DFT results

1. bare RuAl (110) substrate, surface Ru atom (bonded to 6 Al and 4 Ru, and to Ga of the adsorbate; level with the adsorbate-free surface's top heavy atom; one of 2 alike) beside reacted GaEt3 (split into C2H5Ga (on Al and Ru) and 2 × C2H5 (on Ru)), coverage 1.00 × 10¹⁴ cm⁻²: RPBE ΔSCF on r²SCAN+rVV10 geometries (remark: its lab check passed, but had no case like this; other products may be lower) Ru 3d5/2 BE shift from the substrate signal 0.00 eV